HSE06 predicts that MgAm2VO6 (C2/m) has a max abs(m) in Am atomic spheres of 5.47 μ_B and a max abs(m) in V atomic spheres of 0.79 μ_B.

HSE06 gives orthorhombic NH4V(HPO3)2 (Cmc21) a max abs(m) in V atomic spheres of 1.55 μ_B.